Q: What does PET-MAD-S 1.6 (machine-learned potential) give for Cs2Rb2CdP2 [R-3m, no. 166] (remark: without LO-TO splitting)?
A: The highest Γ-point phonon frequency is 338 1/cm.

Task: estimate the DFT-PBEsol result for LaNiGe [P4/nmm, no. 129].
Answer: ΔH_f -0.7 eV atom⁻¹

Task: estimate the PET-OMAD-S (machine-learned potential) result for In2SnPb [I-4m2, no. 119] (+1% uniaxial strain along [010]) (remark: doubtful: it relaxed to a cell whose proportions differ from the given one's by over 8%; without LO-TO splitting).
Answer: highest Γ-point phonon frequency 94 1/cm

Task: estimate the evGW0@r2SCAN result for NaLiAg2HfS4 [P-42m, no. 111] (+2% biaxial strain in the (001) plane, other dimensions held).
Answer: calculated band gap E_g 3.1 eV